DFT results

Formula & Space group & Case & Theory & Remark & Result \\
\hline
As$_4$Cd$_2$MgO$_4$Y$_4$Zn & I$\bar{4}$2m, #121 & - & PBEsol & - & longitudinal wave velocity of the polycrystalline aggregate 4.573 km s⁻¹; transverse elastic wave velocity in the polycrystal 2.463 km s⁻¹; θ$_D$ from elastic constants 313.3 K \\
CaRb$_2$Se$_4$Sn$_2$ & C2/m, #12 & (010)-oriented surface, 6.2 Å thick film & HSE12 & doubtful: the cell's symmetry or starting geometry may have kept it from a lower structure & calculated direct gap E$_g$,dir 2.569 eV \\
Sb$_2$Se$_2$Te & R$\bar{3}$m, #166 & - & N12-SX & - & calculated largest spacing between adjacent energy levels near the Fermi level 0.877 eV; calculated E$_{gap}$ (HOMO-LUMO) 0.877 eV \\
Ag$_5$CuSn$_2$ & Fmm2, #42 & Au$_{\mathrm{Ag}}$ (site 2 of 5), 1 out of 20 & SG4 & - & mean density of states in a window of roughly ±0.4 eV centred on E$_F$ 0.277 states/eV per atom \\
Mg2IrAl3 & P63/mmc & (10-10) surface, 13.6 Å film & r2SCAN & - & average nearest-neighbour interatomic distance 2.710 angstrom; distance between the top and bottom atomic planes of the slab 12.16 angstrom; shortest nearest-neighbor distance 2.552 angstrom \\
Mn & Cmcm, #63 & neutral v$_{\mathrm{Mn}}$ (11-fold site), 24-atom host supercell & PBEsol & - & average nearest-neighbor outward relaxation at the defect site -0.092 angstrom; maximum change in position of a host atom 0.491 angstrom \\
MoSeTe$_3$W & - & S$_{\mathrm{Te}}$ (site 1 of 3) in a sheet, 1 out of 18 & WC & doubtful & ionization potential (IP) 5.07 eV \\
PtTeY$_2$ & - & slab cut parallel to the (11$\bar{2}$0) plane, slab thickness of about 12 Å, surface indexed in the ordered cell & HSE06 & doubtful: the average over energy may be far from the value at the Fermi level itself, and can even change the other way & mean density of states in a window of roughly ±0.2 eV centred on E$_F$ 0.266 states/eV per atom \\